With r²SCAN, we obtain for AlBPSb in P3m1 a lowest optical phonon at the zone centre (negative if imaginary) of 93.96 cm⁻¹.